compound, symmetry, case, theory, lattice thermal conductivity along the a axis within a single 100 nm grain [W m⁻¹ K⁻¹], lattice contribution to the thermal conductivity along b within one grain of size 100 nm [W m⁻¹ K⁻¹], κL along c in a single 100 nm grain [W m⁻¹ K⁻¹]
Ca3In2P4, Pnnm, at T = 300 K, r2SCAN meta-GGA, 0.99, 0.98, 2.0
Ce2N2Se, P-3m1, at T = 600 K, r2SCAN meta-GGA, 5.0, 5.0, 3.1
Hf3Pd4Bi2Sb2, I-42m, at T = 600 K, r2SCAN meta-GGA, 1.9, 1.9, 1.7
Cs2LiNd(BO3)2, Pbcm, at T = 300 K, r2SCAN meta-GGA, 0.75, 0.80, 1.1
Zn2Fe(PO4)2, P-1, at T = 300 K, r2SCAN+U, 1.9, 1.9, 1.8
RbCuO, I4/mmm, at T = 300 K, r2SCAN meta-GGA, 1.5, 1.5, 1.6
ZnInGaSe4, I-4, at T = 300 K, r2SCAN+rVV10, 3.6, 3.6, 3.0
CdZn2Te3, Cc, at 300 K, r2SCAN+rVV10, 2.6, 2.3, 2.6
AuCrS2, R-3m, at T = 300 K, r2SCAN meta-GGA, 12, 12, 10
MnSc2HfS6, R3, at T = 300 K, r2SCAN meta-GGA, 1.7, 1.7, 2.0
grumiplucite (Bi2HgS4), C2/m, at T = 300 K, r2SCAN+rVV10, 0.75, 2.0, 0.87
K5La4Si4O16F, I-4, at T = 300 K, r2SCAN meta-GGA, 1.4, 1.4, 1.8